Calculated properties

DD-PBE0 on HSE06 geometries run on A-type lanthanum oxide, pair made of F substituting for O and Hf substituting for La, charge -1, spin 1/2, on the O site with 6 La at a mean 2.73 Å, about C1 symmetry, nucleus: La with 7 O at 2.30 to 2.90 Å, 3.7 Å from the atom with the most spin (remark: the cell is far too small for this state) finished: atomic spin population (Voronoi partitioning) = 0.093 electrons
PBEsol on HSE06 geometries run on monoclinic HfO2 (space group P21/c), interstitial Rh, charge +2, spin 1/2, about Ci symmetry, nucleus: Hf with 7 O at 2.04 to 2.24 Å, 7.03 Å from the atom with the most spin, mean of 2 alike finished: atomic spin population (Voronoi partitioning) = 0.001 electrons
HSE06 run on zircon-type hafnium silicate, pair made of Al substituting for Si and P substituting for Si, charge +1, spin 1/2, about Cs symmetry, nucleus: Si with 4 O at 1.63 Å, 3.31 Å from the atom with the most spin finished: atomic spin population (Voronoi partitioning) = -0.001 electrons
HSE06 run on ordered Hf0.5Zr0.5O2 (space group #7), pair made of N substituting for O and W substituting for Hf, polar orthorhombic phase, Hf and Zr in alternate (001) planes, charge -1, spin 1, on the O site with 2 Hf and 2 Zr at a mean 2.19 Å, about C1 symmetry, nucleus: Hf with 6 O at 2.06 to 2.24 Å and 1 N at 2.19 Å, 3.42 Å from the atom with the most spin finished: atomic spin population (Voronoi partitioning) = 0.010 electrons, PAW-sphere s spin population of the atom = 0.001 electrons, p-projected spin magnetization within the atom's PAW sphere = 0.001 electrons, integrated d spin density inside the atomic PAW sphere = 0.009 electrons
PBEsol on HSE06 geometries run on 4H-silicon carbide (space group #186), Si interstitial, 4H polytype, charge +1, spin 1/2, about C1 symmetry, nucleus: Si with 3 C at 1.84 to 1.86 Å and 6 Si at 2.31 to 2.36 Å, part of the defect, 2.36 Å from the atom with the most spin (remark: this charge is never the stable one; probably depends on the cell's size; sensitive to the k-mesh) finished: atomic spin population (Voronoi partitioning) = 0.035 electrons
HSE06 run on wurtzite GaN (space group P63mc), Fe on Ga's site next to Si on Ga's site, charge +1, spin 5/2, about C1 symmetry, nucleus: Si with 4 N at 1.77 to 1.79 Å, part of the defect, 3.18 Å from the atom with the most spin finished: atomic spin population (Voronoi partitioning) = 0.010 electrons, PAW-sphere s spin population of the atom = 0.001 electrons, p-projected spin magnetization within the atom's PAW sphere = 0.003 electrons, integrated d spin density inside the atomic PAW sphere = 0.003 electrons
DD-PBE0 on HSE06 geometries run on diamond-cubic germanium, vanadium in an interstitial position, at the measured lattice, charge +1, spin 2, about Td symmetry, nucleus: Ge with 4 Ge at 2.43 to 2.45 Å, 5.01 Å from the atom with the most spin, mean of 4 alike (remark: a mean over unlike nuclei or directions) finished: atomic spin population (Voronoi partitioning) = 0.010 electrons
DD-PBE0 on HSE06 geometries run on diamond cubic Si (space group Fd-3m), N on Si's site next to Se on Si's site, charge 0, spin 1/2, about C3v symmetry, nucleus: Se with 3 Si at 2.42 to 2.43 Å, part of the defect, 2.42 Å from the atom with the most spin (remark: the cell is far too small for this state; sensitive to the k-mesh) finished: atomic spin population (Voronoi partitioning) = 0.027 electrons
DD-PBE0 on HSE06 geometries run on alpha-alumina (space group #167), Co in an interstitial position, charge +2, spin 3/2, about Ci symmetry, nucleus: Co with 6 O at 1.98 to 1.99 Å and 2 Al at 2.25 Å, part of the defect and with the most spin finished: atomic spin population (Voronoi partitioning) = 2.641 electrons
r2SCAN on HSE06 geometries run on rutile tin dioxide, Y substituting for Sn, charge +1, spin 1, about C2v symmetry, nucleus: Sn with 6 O at 1.99 to 2.16 Å, 2.16 Å from the atom with the most spin, mean of 2 alike finished: atomic spin population (Voronoi partitioning) = -0.008 electrons
PBEsol on HSE06 geometries run on monoclinic zirconia, pair made of Si substituting for Zr and Ti substituting for Zr, charge -1, spin 1/2, about C1 symmetry, nucleus: Ti with 7 O at 2.01 to 2.37 Å and 1 Si at 2.84 Å, part of the defect and with the most spin finished: atomic spin population (Voronoi partitioning) = 0.794 electrons
PBEsol on HSE06 geometries run on cubic gallium phosphide, pair made of Si substituting for Ga and a Ga-site vacancy, charge -1, spin 1/2, about C1 symmetry, nucleus: P with 4 Ga at 2.36 to 2.38 Å, 3.84 Å from the atom with the most spin, the higher in isotropic coupling's size of 2 such finished: atomic spin population (Voronoi partitioning) = 0.037 electrons